Q: What does LAK on r2SCAN geometries give for an O atom (bonded to 1 In, 1 Ga and 2 Zn at 1.88 to 2.13 Å) in amorphous InGaZnO_x (In/Ga/Zn molar ratio 2/3/1) (defect-free, quenched sample 1) (remark: such values missed their lab check; a learned potential made the glass)?
A: The ¹⁷O NMR quadrupolar coupling parameter C_Q is 2.72 MHz.